Calculated properties

When the reaction Ru(PhEt)(Et-chd) → Ru(PhEt)* + Et-chd (Ru(PhEt)(Et-chd) = (1-ethyl-1,4-cyclohexadiene)(ethylbenzene)ruthenium) at a full inhibitor layer of (dimethylamino)trimethylsilane (bound by SiMe3(NMe2) + H* → SiC3H9* + C2H7N; 2.8 per nm²) on amorphous SiO2 film surface with an areal OH density of 4.1/nm² (supercell area 1.45 nm², p_gas = 10 Pa) is calculated with transition-state theory on ωB97M-V//r2SCAN+rVV10 (remark: not checked against measurements; a higher saddle may lie on the way; from a constrained structure, not a true saddle; one patch of a glass that a learned potential made; the constraint may raise the top; the slab has a lower form; the true top may be higher; with estimated vibrations), the log10 of the reaction probability per collision (250 °C) is -34.4.